First-principles data

| formula | symmetry | case | functional | remark | result |
|---|---|---|---|---|---|
| m-hafnium dioxide | - | interstitial tungsten, N↑ − N↓ equivalent to 1 μB at q = +5 and 0 μB at q = +4 | HISS | the spin is unsure; an unsure charge correction; the host also self-traps holes; such values missed their lab check | emission width at 0 K (hole capture at charge +4) 0.50 eV |
| cubic zinc monoselenide | - | titanium replacing zinc, N↑ − N↓ equivalent to 0 μB at q = +2 and 1 μB at q = +1 | HSE06 | such values missed their lab check | emission width at 0 K (electron capture at charge +2) 0.24 eV |
| sapphire (aluminium oxide) | - | technetium replacing aluminum, N↑ − N↓ equivalent to 1 μB at q = +3 and 2 μB at q = +2 | HISS | such values missed their lab check | emission width at 0 K (electron capture at charge +3) 0.74 eV |
| diamond (carbon) | - | interstitial hydrogen next to a magnesium substitutional, N↑ − N↓ equivalent to 1 μB at q = 0 and 0 μB at q = -1 | r2SCAN | such values missed their lab check | emission width at 0 K (electron capture at charge 0) 0.23 eV; emission width at 0 K (hole capture at charge -1) 0.17 eV |
| alpha-gallium mononitride | - | interstitial fluorine next to phosphorus replacing nitrogen, spin state with total moment 1 μB for defect charge +2 and 0 μB for defect charge +1, metastable form of the defect at charge +1 | r2SCAN | it has rearranged away from the named sites; one charge is never the lowest (negative U); such values missed their lab check | emission width at 0 K (electron capture at charge +2) 0.33 eV |
| zinc-blende ZnS | F-43m | titanium replacing zinc, N↑ − N↓ equivalent to 1 μB at q = +1 and 2 μB at q = 0 | DD-r²SCAN | such values missed their lab check | emission width at 0 K (electron capture at charge +1) 0.27 eV; emission width at 0 K (hole capture at charge 0) 0.27 eV |
| beta-trisilicon tetranitride | - | vacancy on the nitrogen sublattice next to titanium replacing silicon, N site, CN = 3 (Si), d_avg = 1.74 Å, M = 1 μB (q = -2), 2 μB (q = -3) | DD-r²SCAN | the spin is unsure; such values missed their lab check | emission width at 0 K (hole capture at charge -3) 0.55 eV |
| monoclinic zirconium oxide | - | lead replacing zirconium, N↑ − N↓ equivalent to 1 μB at q = -1 and 0 μB at q = -2 | HISS | one charge is never the lowest (negative U); the host also self-traps holes; such values missed their lab check | emission width at 0 K (hole capture at charge -2) 0.58 eV |
| rutile tin(IV) oxide | P42/mnm | cadmium replacing tin, spin state with total moment 3 μB for defect charge +1 and 2 μB for defect charge 0, metastable form of the defect at charge 0 | HISS | such values missed their lab check | emission width at 0 K (electron capture at charge +1) 0.51 eV |
| β-gallia | - | vanadium replacing gallium, 6-coordinate Ga site, mean Ga–O bond length 2.00 Å, spin-only moments 0 μB (charge +2) and 1 μB (charge +1), charge +2 in a higher-lying local minimum | r2SCAN | such values missed their lab check | emission width at 0 K (electron capture at charge +2) 0.53 eV |
| 4H-carborundum | - | vacancy on the carbon sublattice next to boron replacing carbon, kk configuration on C sites, total magnetic moment 1 μ_B for q = 0 and 0 μ_B for q = -1 | r2SCAN | such values missed their lab check | emission width at 0 K (hole capture at charge -1) 0.40 eV |
| diamond cubic elemental silicon | Fd-3m | gallium substitutional next to a boron substitutional, N↑ − N↓ equivalent to 0 μB at q = 0 and 1 μB at q = -1 | HISS | the spin is unsure; such values missed their lab check | emission width at 0 K (electron capture at charge 0) 0.15 eV |